1. Rb2Na4Ag2SO3 in Pm: PBEsol speed of sound (shear waves, polycrystal) 1.891 km s⁻¹, Debye temperature from elastic wave velocities 227.0 K
2. AuS2I in C2221, No. 20: PBEsol (remark: doubtful: it includes the strain energy of another functional's geometry) formation energy from the elements -0.09 eV per atom